DFT results

[r2SCAN meta-GGA] AlTi3 (space group No. 223): mean Bader charge on titanium atoms = 0.51 e, mean Bader charge on aluminum atoms = -1.53 e
[r2SCAN meta-GGA] Rh2FeMg (space group No. 123): mean Bader charge on magnesium atoms = 1.58 e, mean Bader charge on iron atoms = 0.70 e, mean Bader charge on rhodium atoms = -1.14 e